Calculated properties

| Formula | Space group | Case | Method | Remark | Result |
|---|---|---|---|---|---|
| ZrMn4Al8 | No. 139 | - | r2SCAN | - | atomic volume 14.9 Å^3/atom |
| diamond cubic Si | - | As_Si–Si_i complex | HSE06 | As_Si–Si_i(0) has rearranged away from the named sites | binding energy of the complex (As_Si• + Si_i′ -> (As_Si-Si_i)×, energy released on pairing) 0.97 eV |